Calculated properties

Calculations on GaInNSb [P3m1] with MACE-MPA-0 (machine-learned potential) yield an average volume per atom of 22.4 Å³ per atom. Calculations on Se-site Br (next to 3 W) in Mo3Se2Te6W [P3m1] (sublattice concentration 1/6) with rev-vdW-DF2 yield a unit cell dimension a of 3.475 Å, a cell length c of 27.62 Å, a doped-site bond distance d_avg, averaged over the 3 nearest neighbours of 2.698 Å and a lattice volume change on a per-atom basis of -0.133 %.